Formula  Space group  Method  Electron effective mass [m0]
ordered Cd<sub>0.5</sub>Zn<sub>0.5</sub>Te  P-4m2, #115  GGA-PBEsol  0.07